When ordered AlP0.4As0.6 (I-4m2, no. 119) (-2% [100] uniaxial strain) is calculated with MACE-MPA-0 (machine-learned potential), the energy relative to the unstrained cell is 3.005 meV/atom and the uniaxial stress, positive in tension is -2.154 GPa.

We ran r2SCAN on GeTiO4 (P312, no. 149) ((0001) plane strained biaxially by -0.5%) and found that its energy relative to the unstrained cell is 0.210 meV/atom and its mean in-plane stress, positive in tension is -0.082 GPa.

When WO3 (Pm-3m) (+1.5% biaxial strain in the (110) plane) is calculated with r2SCAN, the energy relative to the unstrained cell is 8.073 meV/atom and the mean in-plane stress, positive in tension is 6.631 GPa.

When Ba3SnS5 (I4/mcm) (+3% biaxial strain in the (001) plane, other dimensions held) is calculated with PET-OMAD-S+D3(BJ) (machine-learned potential), the energy relative to the unstrained cell is 12.15 meV/atom and the mean in-plane stress, positive in tension is 2.268 GPa.

We ran PET-OMAD-S+D3(BJ) (machine-learned potential) on ordered InSe0.5S0.5 (P-3m1, no. 164) ((0001) plane strained biaxially by -1.5%) and found that its energy relative to the unstrained cell is 3.227 meV/atom and its mean in-plane stress, positive in tension is -1.387 GPa.

We ran r2SCAN on LuPdIn (P-62m, no. 189) ((0001) plane strained biaxially by +2%) (remark: doubtful) and found that its energy relative to the unstrained cell is 7.755 meV/atom.

When ordered Sc0.25Ga0.75N (Pm-3m, no. 221) ((110) plane strained biaxially by +1.5%) is calculated with PBEsol, the energy relative to the unstrained cell is 6.324 meV/atom and the mean in-plane stress, positive in tension is 6.827 GPa.

We ran CHGNet 0.3.0 (machine-learned potential) on AlGaV2Se8 (C2, no. 5) ((001) plane strained biaxially by -0.75%) and found that its energy relative to the unstrained cell is 0.154 meV/atom and its mean in-plane stress, positive in tension is -0.121 GPa.

We ran PBEsol on cubic perovskite lanthanum aluminate (-2% [001] uniaxial strain) and found that its energy relative to the unstrained cell is 4.251 meV/atom and its uniaxial stress, positive in tension is -6.403 GPa.

We ran MEAM (force field) on wurtzite AlN (P63mc) (+2.4% uniaxial strain along [11-20]) and found that its energy relative to the unstrained cell is 2.248 meV/atom and its uniaxial stress, positive in tension is 2.275 GPa.

When YInAl2O6 (R32, no. 155) ((0001) in-plane biaxial strain of -3%, no out-of-plane cell relaxation) is calculated with PET-OMAD-S+D3(BJ) (machine-learned potential), the energy relative to the unstrained cell is 33.00 meV/atom and the mean in-plane stress, positive in tension is -19.23 GPa.

When Heusler MgNi2In ((001) plane strained biaxially by +0.75%) is calculated with MACE-MPA-0 (machine-learned potential), the energy relative to the unstrained cell is 0.465 meV/atom and the mean in-plane stress, positive in tension is 0.680 GPa.

We ran PET-MAD-S 1.6 (machine-learned potential) on ordered Sc0.5In0.5N (P-3m1, no. 164) (uniaxial [0001] strain of +2.4%, laterally clamped) and found that its energy relative to the unstrained cell is 8.287 meV/atom and its uniaxial stress, positive in tension is 9.061 GPa.

When ordered Cd0.5Zn0.5Se (R3m, no. 160) ((0001) plane strained biaxially by +1%) is calculated with Stillinger-Weber (force field), the energy relative to the unstrained cell is 2.023 meV/atom and the mean in-plane stress, positive in tension is 1.276 GPa.

We ran Stillinger-Weber (force field) on Cd2Zn3SeTe4 (R3m, no. 160) (uniaxial [1-100] strain of -2.4%, laterally clamped) and found that its energy relative to the unstrained cell is 4.400 meV/atom and its uniaxial stress, positive in tension is -1.980 GPa.

We ran PET-OMat-S (machine-learned potential) on MnFePt6 (P4/mmm, no. 123) ((100) plane strained biaxially by -0.8%) and found that its energy relative to the unstrained cell is 1.334 meV/atom and its mean in-plane stress, positive in tension is -1.867 GPa.

When NaNbO3 (sodium niobate) (Amm2, no. 38) (-1% [010] uniaxial strain) is calculated with PBEsol, the energy relative to the unstrained cell is 0.759 meV/atom and the uniaxial stress, positive in tension is -1.968 GPa.

We ran GFN1-xTB (tight binding) on Ga3AlP3As (Amm2, no. 38) (+1.2% [100] uniaxial strain) and found that its energy relative to the unstrained cell is 0.905 meV/atom and its uniaxial stress, positive in tension is 1.076 GPa.

We ran PET-OMAD-S (machine-learned potential) on Zr2NiZnAl2 (C2/m, no. 12) ((001) plane strained biaxially by -2%) and found that its energy relative to the unstrained cell is 8.736 meV/atom and its mean in-plane stress, positive in tension is -4.200 GPa.

When ordered Sc0.8In0.2N (C2/m, no. 12) ((001) plane strained biaxially by +1.6%) is calculated with PET-MAD-S 1.6 (machine-learned potential), the energy relative to the unstrained cell is 7.175 meV/atom and the mean in-plane stress, positive in tension is 5.975 GPa.

We ran LDA on PbBe2Ge2 (P4/nmm, no. 129) (+3% [100] uniaxial strain) and found that its energy relative to the unstrained cell is 2.481 meV/atom and its uniaxial stress, positive in tension is 1.298 GPa.

When Sc5In2N7 (I4/mmm) (+0.75% uniaxial strain along [001]) is calculated with PET-OMat-S (machine-learned potential), the energy relative to the unstrained cell is 0.452 meV/atom and the uniaxial stress, positive in tension is 1.660 GPa.

We ran PET-OMat-S (machine-learned potential) on ordered Sc0.6Al0.4N (R-3m, no. 166) (shear strain of +1.5% between the [1-100] and [0001] directions) and found that its energy relative to the unstrained cell is 0.883 meV/atom and its shear stress is 1.887 GPa.

When CuI (P3m1) (-1% biaxial strain in the (0001) plane) is calculated with MACE-MPA-0+D3(BJ) (machine-learned potential), the energy relative to the unstrained cell is 1.244 meV/atom and the mean in-plane stress, positive in tension is -0.811 GPa.